| Crystal | Symmetry | Method | Result |
|---|---|---|---|
| Pd<sub>2</sub>Se<sub>3</sub> | C2/m, No. 12 | DFT-r2SCAN | interband imaginary permittivity ε″ at 3 eV 12; interband imaginary permittivity ε″ at 5 eV 3.2 |
| AgBaGe<sub>2</sub> | Cmcm, No. 63 | DFT-r2SCAN | interband imaginary permittivity ε″ at 0.5 eV 50; interband imaginary permittivity ε″ at 0.75 eV 31; interband imaginary permittivity ε″ at 1 eV 18; interband imaginary permittivity ε″ at 1.25 eV 12; interband imaginary permittivity ε″ at 1.5 eV 11; interband imaginary permittivity ε″ at 2 eV 9.2 |
| SrNi2Zn2 | Fddd | DFT-r2SCAN | interband imaginary permittivity ε″ at 0.5 eV 77; interband imaginary permittivity ε″ at 0.75 eV 41; interband imaginary permittivity ε″ at 1 eV 37; interband imaginary permittivity ε″ at 1.25 eV 28; interband imaginary permittivity ε″ at 1.5 eV 23; interband imaginary permittivity ε″ at 2 eV 15 |
| GaFeY<sub>2</sub>C | P4/mmm, No. 123 | DFT-r2SCAN | interband imaginary permittivity ε″ at 0.5 eV 56; interband imaginary permittivity ε″ at 0.75 eV 30; interband imaginary permittivity ε″ at 1 eV 27; interband imaginary permittivity ε″ at 1.25 eV 16; interband imaginary permittivity ε″ at 1.5 eV 13; interband imaginary permittivity ε″ at 2 eV 19 |
| Zn<sub>2</sub>Pd<sub>8</sub>Se | P4/mmm, No. 123 | DFT-r2SCAN | interband imaginary permittivity ε″ at 3 eV 9.8; interband imaginary permittivity ε″ at 5 eV 4.8 |
| SnNi<sub>4</sub>Ca | F-43m, No. 216 | DFT-r2SCAN | interband imaginary permittivity ε″ at 0.5 eV 95; interband imaginary permittivity ε″ at 0.75 eV 60; interband imaginary permittivity ε″ at 1 eV 51; interband imaginary permittivity ε″ at 1.25 eV 40; interband imaginary permittivity ε″ at 1.5 eV 22; interband imaginary permittivity ε″ at 2 eV 11 |
| Ti2TaRh5 | Pbam | DFT-r2SCAN | interband imaginary permittivity ε″ at 3 eV 28; interband imaginary permittivity ε″ at 5 eV 13 |
| GaTaZr | Ima2, No. 46 | DFT-r2SCAN | interband imaginary permittivity ε″ at 3 eV 15; interband imaginary permittivity ε″ at 5 eV 9.9 |